DFT results

r2SCAN gives cubic BN (F-43m) with a 6.25% O fraction on the N sublattice (5.3×10²¹ cm⁻³) (non-SOC calculation, ordered array of neutral impurities, host at its undoped r2SCAN lattice constants) (remark: not checked against measurements) a doping-induced shift of the lowest level of the split conduction band edge of -1.043 eV, a spectral weight of the lowest sublevel of the split CBM of 31 %, an energy shift on doping of the second-lowest component of the split conduction band minimum of 0.222 eV and a spectral weight of the second-lowest sublevel of the split CBM of 66 %. LAK on r²SCAN geometries gives P4̅m2 InAlP₂ with Se at 6.8×10²⁰ cm⁻³ on 3.12% of P sites (ordered alloy phase, periodic dopants in the neutral charge state, undoped r2SCAN lattice vectors, spin-orbit effects omitted) (remark: not checked against measurements) a doping-induced shift of the lowest level of the split conduction band edge of -0.130 eV, a spectral weight of the lowest sublevel of the split CBM of 45 %, an energy shift on doping of the second-lowest component of the split conduction band minimum of 0.023 eV and a spectral weight of the second-lowest sublevel of the split CBM of 50 %. LAK on r²SCAN geometries predicts that 4H-SiC (P63mc) doped with thallium to 1.3×10²¹ cm⁻³ (2.78% of the silicon sites) (ordered neutral h-site dopants, 4 C neighbors, undoped-host lattice (r2SCAN), site sym. 3m, w/o SOC) (remark: not checked against measurements; another form is close in energy, and other methods may prefer it) has a doping-induced shift ΔE of the lowest sublevel of the split CB edge for minority-spin electrons of 0.052 eV, a spectral weight w of the lowest-lying sublevel of the minority-spin conduction-band edge of 75 %, a shift due to doping of the second-lowest minority-spin level arising from the splitting of the conduction band minimum (CBM) of 0.295 eV and a spectral weight of the second-lowest minority-spin level derived from the conduction-band edge of 21 %. r2SCAN predicts that 3C-SiC (F-43m) with Tl on 6.25% of the C sites (3.0×10²¹ cm⁻³) (periodic array of neutral dopants, at the undoped r2SCAN lattice, no spin-orbit coupling) (remark: not checked against measurements; the conduction band edge is ill-defined) has a doping-induced shift ΔE of the lowest sublevel of the split CB edge for minority-spin electrons of -0.821 eV, a spectral weight w of the lowest-lying sublevel of the minority-spin conduction-band edge of 28 %, a shift due to doping of the second-lowest minority-spin level arising from the splitting of the conduction band minimum (CBM) of 0.431 eV and a spectral weight of the second-lowest minority-spin level derived from the conduction-band edge of 61 %. TASK on r²SCAN geometries gives diamond (Fd-3m) with In on 1.56% of the C sites (2.8×10²¹ cm⁻³) (periodic array of neutral dopants, at the undoped r2SCAN lattice, no spin-orbit coupling) (remark: not checked against measurements; its carriers are neither clearly free nor bound) a doping-induced shift ΔE of the lowest sublevel of the split CB edge for minority-spin electrons of 0.034 eV, a spectral weight w of the lowest-lying sublevel of the minority-spin conduction-band edge of 51 %, a shift due to doping of the second-lowest minority-spin level arising from the splitting of the conduction band minimum (CBM) of 0.124 eV and a spectral weight of the second-lowest minority-spin level derived from the conduction-band edge of 37 %. r2SCAN predicts that tungsten-doped anatase TiO₂ (I41/amd), 6.25% Ti-site substitution, 1.8×10²¹ cm⁻³ (non-SOC calculation, ordered array of neutral impurities, host at its undoped r2SCAN lattice constants) (remark: not checked against measurements) has a doping-induced shift of the lowest sublevel of the split conduction band edge (majority spin) of -0.283 eV, a majority-spin spectral weight of the lowest CBM sublevel of 61 %, a majority-spin energy shift due to doping of the second-lowest-lying level of the split conduction band bottom of 0.170 eV and a share of spectral weight in the second-lowest sublevel of the split CBM, majority spin of 36 %. LAK on r²SCAN geometries predicts that ZnO (hexagonal, P63mc) with 6.25% Tl occupancy on the Zn site (2.6×10²¹ cm⁻³) (periodic dopants in charge state q = 0, undoped lattice parameters from r2SCAN, w/o SOC) (remark: not checked against measurements) has a doping-induced shift of the lowest level of the split conduction band edge of -0.736 eV, a spectral weight of the lowest sublevel of the split CBM of 78 %, an energy shift on doping of the second-lowest component of the split conduction band minimum of 1.487 eV and a spectral weight of the second-lowest sublevel of the split CBM of 19 %. r2SCAN gives Zn-doped GaAlAs₂ (P-4m2, 1.4×10²¹ cm⁻³, 12.5% of Ga sites substituted) (ordered alloy phase, periodic dopants in the neutral charge state, undoped r2SCAN lattice vectors, spin-orbit effects omitted) (remark: not checked against measurements) a doping-induced shift of the lowest level of the split conduction band edge of 0.070 eV, a spectral weight of the lowest sublevel of the split CBM of 50 %, an energy shift on doping of the second-lowest component of the split conduction band minimum of 0.291 eV and a spectral weight of the second-lowest sublevel of the split CBM of 46 %. LAK on r²SCAN+rVV10 geometries predicts that 2H-WSe2 (P63/mmc) with Re on 12.5% of the W sites (2.0×10²¹ cm⁻³) (bulk layered crystal, periodic array of neutral dopants, at the undoped r2SCAN+rVV10 lattice, site symmetry mm2, no spin-orbit coupling) (remark: not checked against measurements; another form is close in energy, and other methods may prefer it; its carriers are neither clearly free nor bound; the conduction band edge is ill-defined) has a doping-induced shift ΔE of the lowest sublevel of the split CB edge for minority-spin electrons of -0.389 eV, a spectral weight w of the lowest-lying sublevel of the minority-spin conduction-band edge of 44 %, a shift due to doping of the second-lowest minority-spin level arising from the splitting of the conduction band minimum (CBM) of 0.029 eV, a spectral weight of the second-lowest minority-spin level derived from the conduction-band edge of 16 %, a minority-spin ΔECB of the third-lowest split conduction band edge level on doping of 0.330 eV and a spectral weight of the third-lowest CBM-derived level (minority spin) of 33 %. TASK on r²SCAN geometries gives F-43m GaSb containing 5.5×10²⁰ cm⁻³ of Sn_Ga defects (3.12% of Ga sites) (periodic dopant array, charge state q = 0, cell fixed to the undoped r2SCAN+rVV10 lattice, no SOC) (remark: not checked against measurements) a doping-induced shift of the lowest level of the split conduction band edge of -0.083 eV, a spectral weight of the lowest sublevel of the split CBM of 70 %, an energy shift on doping of the second-lowest component of the split conduction band minimum of 0.030 eV and a spectral weight of the second-lowest sublevel of the split CBM of 29 %. r2SCAN predicts that Zn₂SnO₄ (P₄₁₂₂) with Si at 3.1×10²¹ cm⁻³ on 12.5% of Zn sites (uncharged dopants in a regular array, each next to 4 oxygen atoms, r2SCAN lattice as before doping, point symmetry 1 at the dopant, SOC ignored) (remark: not checked against measurements; the host is distorted throughout the cell; the conduction band edge is ill-defined) has a doping-induced shift of the lowest level of the split conduction band edge of -0.863 eV, a spectral weight of the lowest sublevel of the split CBM of 72 %, an energy shift on doping of the second-lowest component of the split conduction band minimum of 1.188 eV and a spectral weight of the second-lowest sublevel of the split CBM of 15 %. LAK on r²SCAN geometries gives GaAlAs₂:C (P-4m2, [C] = 6.8×10²⁰ cm⁻³, 3.12% of As sites) (ordered alloy phase, periodic dopants in the neutral charge state, undoped r2SCAN lattice vectors, spin-orbit effects omitted) (remark: not checked against measurements) a doping-induced shift of the lowest level of the split conduction band edge of -0.106 eV, a spectral weight of the lowest sublevel of the split CBM of 34 %, an energy shift on doping of the second-lowest component of the split conduction band minimum of 0.054 eV, a spectral weight of the second-lowest sublevel of the split CBM of 49 %, an energy change from undoped to doped crystal for the third-lowest sublevel of the conduction band minimum of 0.147 eV and a third-lowest split CB-edge level spectral weight of 15 %. r2SCAN predicts that the R3m phase of InGaZnO4 with lead impurities occupying 6.25% of the gallium lattice sites (7.7×10²⁰ per cm³) (non-SOC calculation, crystal with distinct Ga and Zn layers, ordered array of charge-neutral dopants, undoped lattice constants from r2SCAN) (remark: not checked against measurements; its carriers are neither clearly free nor bound; the conduction band edge is ill-defined) has a doping-induced shift of the lowest sublevel of the split conduction band edge (majority spin) of -0.660 eV, a majority-spin spectral weight of the lowest CBM sublevel of 57 %, a majority-spin energy shift due to doping of the second-lowest-lying level of the split conduction band bottom of 0.604 eV and a share of spectral weight in the second-lowest sublevel of the split CBM, majority spin of 42 %. TASK on r²SCAN geometries gives GaSb (F-43m) with Se on 1.56% of the Sb sites (2.7×10²⁰ cm⁻³) (periodic array of neutral dopants, at the undoped r2SCAN+rVV10 lattice, no spin-orbit coupling) (remark: not checked against measurements) a doping-induced shift of the lowest level of the split conduction band edge of -0.250 eV, a spectral weight of the lowest sublevel of the split CBM of 52 %, an energy shift on doping of the second-lowest component of the split conduction band minimum of 0.088 eV and a spectral weight of the second-lowest sublevel of the split CBM of 42 %. LAK on r²SCAN geometries gives β-Ga2O3 (C2/m) with Re on 8.33% of the Ga sites (3.2×10²¹ cm⁻³) (periodic array of neutral dopants, site beside 6 O, at the undoped r2SCAN lattice, no spin-orbit coupling) (remark: not checked against measurements; dopant states pin the Fermi level, so the carrier count is an estimate) a doping-induced shift ΔE of the lowest sublevel of the split CB edge for minority-spin electrons of 0.137 eV, a spectral weight w of the lowest-lying sublevel of the minority-spin conduction-band edge of 85 %, a shift due to doping of the second-lowest minority-spin level arising from the splitting of the conduction band minimum (CBM) of 0.567 eV and a spectral weight of the second-lowest minority-spin level derived from the conduction-band edge of 11 %.